| formula | space group | case | method | remark | result | experiment |
|---|---|---|---|---|---|---|
| ordered CdS₀.₅Se₀.₅ | P3m1 | point defect As_Se, -2.4% equibiaxial strain parallel to (0001), As doping level 25% | RPBE | - | theoretical maximum bandgap in the neighbourhood of the Fermi energy 0.575 eV; theoretical HOMO-LUMO gap 0.000 eV | - |
| (112̄0)-oriented w-boron nitride surface | - | thickness t = 7.6 Å | DFT-r2SCAN | - | conduction band minimum below the vacuum level 2.3 eV | BN (cubic, F-43m): electron affinity -0.3 eV |
| Ba₂ZrPbO₆ | I4/m | - | DFT-PBEsol | doubtful | reciprocal of the direction-averaged inverse hole effective mass 2.681 m_0; polycrystalline shear modulus in the Voigt-Reuss-Hill approximation 43.93 GPa; Young's modulus (Voigt–Reuss–Hill average) 119.2 GPa; polycrystalline Poisson's ratio ν (Hill average) 0.357; polycrystalline P-wave velocity 5.166 km s⁻¹; aggregate shear-wave velocity VS 2.437 km s⁻¹ | - |
| Sc3AlInN5 | Imm2 | - | MACE-MPA-0 (machine-learned potential) | - | ω_max(Γ) of the simulation cell 629.6 1/cm; mixing enthalpy with respect to Immm Sc₃In₂N₅ and Immm Sc₃Al₂N₅ 4.925 meV/atom | - |
| SiC | P3m1 | B substituting for C (site 1 of 5), 1 in 20 | DFT-PBE | doubtful: it includes the strain energy of another functional's geometry | substitution energy 2.0 eV | - |
| ordered Ba₀.₅Sr₀.₅TaO₃ | P4/mmm | - | DFT (LDA) | - | electronic density of states near the Fermi level (within about 0.4 eV) 0.233 states/eV per atom | - |
| Si₄GeC₃ | P4̄3m | neutral point defect V_Ge, periodic cell with 32 atoms | SCAN | doubtful | electronic density of states near the Fermi level (within about 0.4 eV) 0.149 states/eV per atom | - |
| Pb₄FeRuTa₂O₁₂ | I4/mmm | - | DFT-PBEsol | - | density ρ 10.04 g/cm^3; average nearest-neighbour interatomic distance 2.114 angstrom; lattice parameter a 5.631 angstrom; c-axis lattice parameter 16.06 angstrom; average distance from Fe to its 6 nearest neighbors 2.017 angstrom; average distance from Ru to its 6 nearest neighbors 2.002 angstrom | - |
| α-quartz GeO2 | P3221 | (0001) surface, 11.3 Å film | DFT (LDA) | - | VBM depth below vacuum 8.5 eV | - |
| NbTi3C2Si2 | Pmm2 | neutral Ti vacancy (site 1 of 3), 32-atom cell, from the pure elements | DFT (LDA) | doubtful: it includes the strain energy of another functional's geometry | formation energy 3.8 eV | - |
| (112̄0)-oriented rosiaite-type calcium metaantimonate surface | - | thickness t = 10.5 Å | HSE06@PBE | - | VBM depth below vacuum 8.6 eV | - |
| (101)-oriented tetragonal hafnium dioxide surface | - | thickness t = 11.7 Å | DFT-PBE | - | VBM depth below vacuum 6.8 eV | - |